With r²SCAN, we obtain for LiBa5GaN3F5 [Pnma, #62] a formation enthalpy of -2.5 eV atom⁻¹.
With r2SCAN+U+rVV10, we obtain for NH4MnBr3 [P63, #173] a formation enthalpy of -0.8 eV atom⁻¹.
With r2SCAN+U, we obtain for BiMnRuO6 [P42nm, #102] a formation enthalpy of -1.4 eV atom⁻¹.
With r²SCAN, we obtain for Rh6Sn4B [P63/mmc, #194] a formation enthalpy of -0.5 eV atom⁻¹.
Calculations on Nd11Ni4In9 [Cmmm, #65] with r²SCAN yield a formation enthalpy of -0.6 eV atom⁻¹.
With r²SCAN, we obtain for Ba2Au3Ga [Fmmm, #69] a formation enthalpy of -0.7 eV atom⁻¹.
Calculations on PmHICl [R3m, #160] with r2SCAN+rVV10 yield a formation enthalpy of -1.8 eV atom⁻¹.
With r²SCAN, we obtain for RaB12H12 [P31c, #159] a formation enthalpy of -0.4 eV atom⁻¹.
With r²SCAN, we obtain for La6Y5Mg [Immm] a formation enthalpy of 0.0 eV atom⁻¹.
With r2SCAN+rVV10, we obtain for Rb3Y2ScTe6 [C2/m, #12] a formation enthalpy of -1.6 eV atom⁻¹.
With r²SCAN, we obtain for RbSrRu2O8 [C2/m] a formation enthalpy of -1.5 eV atom⁻¹.
With r²SCAN, we obtain for Sc2MnB6 [Pbam] a formation enthalpy of -0.8 eV atom⁻¹.
Calculations on MgIn4Ga [Pmmm] with r²SCAN yield a formation enthalpy of 0.0 eV atom⁻¹.
Calculations on Li2Mn3SbO8 [C2/m] with r2SCAN+U yield a formation enthalpy of -2.0 eV atom⁻¹.
Calculations on MnAuAl2 [P4/mmm, #123] with r²SCAN yield a formation enthalpy of -0.3 eV atom⁻¹.
Calculations on G-phase Mg6Ni16Ge7 with r²SCAN yield a formation enthalpy of -0.4 eV atom⁻¹.